Calculated properties

Task: estimate the DFT (r2SCAN) result for a sulfur-on-arsenic substitution paired with a gallium monovacancy (S_As–V_Ga) in GaAs (charge -2, atom: Ga with 1 S at 2.37 Å and 3 As at 2.45 to 2.46 Å, 2.4 Å from the defect).
Answer: ground-state partial charge on gallium from Bader analysis 0.78 e and Bader charge difference Δq of Ga (defective minus pristine crystal) 0.11 e

Task: estimate the r2SCAN on r2SCAN+rVV10 geometries result for a surface Ga atom (bonded to 3 N, and to C of the adsorbate; 0.1 Å below the adsorbate-free surface's top heavy atom) beside intact adsorbed hexafluoroacetylacetone (enol) on clean (10-10) surface of GaN (areal coverage of 1.01 per square nanometer) (remark: at best metastable, as a reacted form is lower).
Answer: initial-state Bader charge of Ga (no core hole) 1.54 e and net Bader charge of the core-ionized gallium atom, core-hole charge included 1.80 e

Task: estimate the r2SCAN on r2SCAN+rVV10 geometries result for a surface Ga atom (bonded to 3 O, and to Cl of the adsorbate; 0.1 Å below the adsorbate-free surface's top heavy atom; Ga-O 1.76 to 1.87 Å, Ga-adsorbate Cl 2.41 Å; one of 2 alike) beside reacted SiHCl3 (split into Cl2HSi (on Ga and O) and Cl (on Ga)) on bare β-Ga2O3(010) (coverage 0.73 per nm²) (remark: the surface is metastable, as it has a lower form; other products may be lower).
Answer: initial-state Bader charge of Ga (no core hole) 1.82 e, net Bader charge of the core-ionized gallium atom, core-hole charge included 2.18 e and range of initial-state Ga 2p3/2 core-level shifts among like atoms (max − min) 0.28 eV

Q: What does r2SCAN on r2SCAN+rVV10 geometries give for a surface Ga atom (bonded to 3 As, and to F of the adsorbate; 0.5 Å below the adsorbate-free surface's top heavy atom) beside reacted SF6 (split into F3S (with no bond to the surface), F (on In), F (on As) and F (on Ga)) on clean (110) surface of In0.5Ga0.5As (areal coverage of 0.69 per square nanometer) (remark: the alloy is an ordered stand-in; other products may be lower)?
A: The initial-state Bader charge of Ga (no core hole) is 0.98 e and the net Bader charge of the core-ionized gallium atom, core-hole charge included is 0.97 e.